Simulation summary

Zr6C2O (Pnnm, #58) by DFT-r2SCAN → intensity reflection coefficient at 450 nm 40 %, intensity reflection coefficient at 550 nm 41 %, intensity reflection coefficient at 633 nm 48 %, intensity reflection coefficient at 650 nm 49 %